{"compound": "hydrogen-free silicon oxycarbide glass with 9 atomic percent carbon (simulated as Si42C10O64)", "system": "reaction Si-C + CH3OH → Si-OCH3 + H-C of one molecule with one Si-C bond, at one 2.05 Å bond picked for a low transition state, with the attacked Si bonded to 2 O and 2 C, and the leaving C to 4 Si at angles of 100°, 101° and 113° to the bond, at the transition state", "method": "r²SCAN+rVV10", "remark": "the glass is a bond-switching model", "Bader atomic charge Q of the attacked silicon centre [e]": 3.06, "leaving C Bader charge [e]": -2.65, "QTAIM charge of the molecule's O atom [e]": -1.34, "net Bader charge on the transferring H [e]": 0.60}
{"compound": "amorphous La2Si2O7", "system": "reaction Si-O + NH3 → Si-NH2 + H-O of one molecule with one Si-O bond, at one 1.61 Å bond picked as typical, with the attacked Si bonded to 4 O, and the leaving O to 1 Si and 2 La at angles of 95° and 139° to the bond, before the molecule comes", "method": "r²SCAN+rVV10", "remark": "a learned potential made the glass", "Bader atomic charge Q of the attacked silicon centre [e]": 3.21, "leaving O Bader charge [e]": -1.54}
{"compound": "porous OSG (SiCOH) with CH3/Si = 2/3 (Si27C18O45H54 cell)", "system": "reaction Si-CH3 + HBr → Si-Br + CH4 of one molecule with one Si-CH3 bond, cleavage product of one typical scissile bond (1.84 Å), from attack at Si bearing 3 O and 1 C, leaving-group C attached to 3 H and 1 Si at 110°, 110° and 112° to the original bond", "method": "r²SCAN+rVV10", "remark": "the glass is a bond-switching model", "Bader atomic charge Q of the attacked silicon centre [e]": 3.16, "QTAIM charge of the molecule's Br atom [e]": -0.72}
{"compound": "Si32C16O48H32 supercell representing OSG (SiCOH) with one CH2 bridge per three oxygen bridges", "system": "reaction Si-C + H2S → Si-SH + H-C of one molecule with one Si-C bond, in the TS for one 1.87 Å bond picked for low TS energy, with 2 O and 2 C on the attacked Si and 2 H and 2 Si on the leaving C, whose other bonds make 109°, 110° and 111° with the reacting bond", "method": "r²SCAN+rVV10", "remark": "the glass is a bond-switching model", "Bader atomic charge Q of the attacked silicon centre [e]": 2.95, "leaving C Bader charge [e]": -1.09, "QTAIM charge of the molecule's S atom [e]": -0.52, "net Bader charge on the transferring H [e]": 0.09}